First-principles data

Within SCAN, orthorhombic Y4S3O4 in Amm2 is found to have a conduction-band effective mass of 0.39 m0.
rhombohedral Cd3Mg2Se4Te in R3m was studied in HSE06, where its V/N equals 29 Å3/atom.
Within PBEsol, BeMg3S2Se2 in R3m is found to have an elastic stiffness constant C13 of 38.94 GPa, an elastic stiffness constant C33 of 112.2 GPa, an elastic stiffness constant C44 of 13.85 GPa, a Poisson's ratio (Voigt–Reuss–Hill average) of 0.352, a polycrystalline longitudinal sound velocity of 5.398 km/s and a shear sound speed (polycrystalline) of 2.579 km/s.
Within r2SCAN, ZnS in P63mc (+2.25% uniaxial strain along [1-100], other dimensions held) is found to have an average distance from each atom to its closest neighbor of 2.346 angstrom, a shortest S–neighbor distance in the first coordination shell of 2.345 angstrom and a longest S–neighbour distance in the first coordination sphere of 2.362 angstrom.
orthorhombic NbMoSe4 in Pmmn was studied in HSE12, where its electronic DOS in a window of about ±0.4 eV centered on the Fermi energy equals 0.320 states/eV per atom.
Within HSE06, rhombohedral ScGaO3 in R-3 is found to have a calculated electronic band gap of 6.0 eV.
Within EAM (force field), CoPt2Cu3 in Pmmm is found to have a bulk elastic modulus of 164 GPa.
hexagonal VCoGe in P6_3mc was studied in AM05, where its electronic DOS in a window of about ±0.2 eV centered on the Fermi energy equals 0.376 states/eV per atom.